Simulation summary

compound & symmetry & case & theory & remark & result \\
\hline
Sn3Si2CGe4 & C2 & - & PET-MAD-S 1.6 (machine-learned potential) & - & ΔEf 0.19 eV/atom \\
NbCrTe5 & P2_1/m & - & PET-OMat-S (machine-learned potential) & - & volume per atom 28.2 Å3/atom \\
TiSiC2 & P3m1 & aluminum replacing silicon, on 1 of 9 sublattice sites & r2SCAN & - & computed largest spacing between adjacent energy levels near the Fermi level 1.244 eV; computed highest occupied to lowest unoccupied eigenvalue gap 0.000 eV \\
BaCuSbTe3 & P2_1/m & - & SevenNet-0 (machine-learned potential) & - & wavenumber of the lowest-lying optical phonon at the Brillouin zone centre (negative if imaginary) 29.91 cm⁻¹ \\
NbVO5 & P2_1/m & (010) facet, 9.2 Å slab & HISS & - & ionisation energy 8.33 eV \\
Pt5NiGe3 & Cm & neutral platinum antisite on the germanium site (next to 1 Ni and 8 Pt), relative to the pure elements, supercell of 27 atoms & r2SCAN & - & E_form 1.61 eV \\
La4Y4Sc & I4/mmm & - & HSE06 & doubtful: it includes the strain energy of another functional's geometry & ΔEf 0.09 eV/atom \\
antifluorite dimagnesium silicide & - & (311) facet, 11.4 Å slab & PET-OMat-S (machine-learned potential) & - & surface formation energy 1.10 J m-2 \\
Ga2I3 & P21/c & - & HSE03 & - & computed minimum direct energy gap 2.588 eV \\
SrGaBi & Pnma & - & vdW-DF3-opt1 & - & computed band gap Eg 0.00 eV \\
La6AlSb2 & P-62m & (10-10) facet, 22.0 Å slab & PBEsol & - & mean density of states in a window of roughly ±0.2 eV centred on EF 1.352 states/eV per atom \\
FrMnSb & P4/nmm & Si substituting for Sb, 1 in 8 & r2SCAN+rVV10 & - & energy of substitution 1.90 eV \\
CuAu2Te4 & C2/m & selenium replacing tellurium (7-fold site), on 1 of 16 sublattice sites & GAM & - & mean density of states in a window of roughly ±0.4 eV centred on EF 0.493 states/eV per atom \\
Sr2HFCl2 & P-4m2 & selenium replacing chlorine, on 1 of 16 sublattice sites & PBEsol & - & total spin moment per cell 1 μ_B \\
Ca2HgBr6 & C2/m & - & MACE-MPA-0+D3(BJ) (machine-learned potential) & - & B0 18 GPa \\
BaMnS2O8 & R-3 & neutral manganese interstitial, 36 atoms per supercell & HSE06 & doubtful: two programs disagree under PBEsol & computed highest occupied to lowest unoccupied eigenvalue gap 3.635 eV; total spin moment per cell 20 μ_B \\